## AlIn2P2Sb (P3m1), substitutional ruthenium impurity at the indium site (site 3 of 4), 1/12 substitution
HSEsol results
remark: doubtful: the step to a band edge, which was taken from another method's bands, may not hold here
computed highest occupied to lowest unoccupied eigenvalue gap: 0.000 eV

## In4PSb3 (Pmm2), neutral missing indium atom (next to 4 Sb), 32-atom simulation cell
PBEsol results
computed highest occupied to lowest unoccupied eigenvalue gap: 0.000 eV

## PtS2 (P-3m1)
PBE+D3(BJ) results
remark: doubtful
computed highest occupied to lowest unoccupied eigenvalue gap: 0.000 eV

## HfGeSi2O8 (C2), neutral missing oxygen atom (2-fold site), 24-atom simulation cell
HSE06@PBE results
computed highest occupied to lowest unoccupied eigenvalue gap: 2.012 eV

## Hg2SeTe (P3m1), neutral selenium antisite on the mercury site (next to 1 Se and 3 Te), 36-atom simulation cell
vdW-DF results
computed highest occupied to lowest unoccupied eigenvalue gap: 0.033 eV

## InGa3Sb4 (Cm), substitutional cadmium impurity at the indium site, 1/4 substitution
r2SCAN+D4 results
computed highest occupied to lowest unoccupied eigenvalue gap: 0.000 eV

## wurtzite InAs (P63mc)
optB88-vdW results
computed highest occupied to lowest unoccupied eigenvalue gap: 0.000 eV

## GaIn2SbAs2 (P3m1), neutral indium antisite on the arsenic site (site 3 of 4), 48-atom simulation cell
HSE06 results
remark: doubtful: the moment doesn't fit the electron count, so bands are partly filled on this k-mesh
computed highest occupied to lowest unoccupied eigenvalue gap: 0.000 eV
net μ_spin per cell: 1.5 μB
largest local magnetic moment (spin contribution): 0.128 μB